First-principles data

* diamond cubic Si, substitutional palladium, charge +1, spin 1/2, about C3v symmetry, nucleus: Pd with 4 Si at 2.38 to 2.40 Å, part of the defect, 2.4 Å from the atom with the most spin: DD-PBE0 on HSE06 geometries (remark: transition-metal guests' couplings missed their lab check; the orbital term is left out, and may be large) isotropic ¹⁰⁵Pd hyperfine coupling a -1.61 MHz, axial ¹⁰⁵Pd hyperfine coupling b (A∥ = a + 2b) -21.5 MHz